With r2SCAN + SOC, we obtain for electrons in Sb2Te5 (C2/m) (remark: The undoped crystal's own electrons and holes change the coefficient by 10 μV/K or more up to 10¹⁹ per cm³ at 600 K and up to 10¹⁹ at 900 K, and the second set's often at heavier doping and lower temperature too. Those values hang on the gap, and on giving electrons and holes the same relaxation time. r2SCAN usually makes a gap too narrow. HSE06 gives these bands a gap of 0.49 eV) a highest power factor over relaxation time (with a coefficient of at least 100 microvolt per K, 300 K) of 4.9 ×10¹⁰ W/(m K² s) and a highest power factor over relaxation time (with a coefficient of at least 100 microvolt per K, 600 K) of 25 ×10¹⁰ W/(m K² s).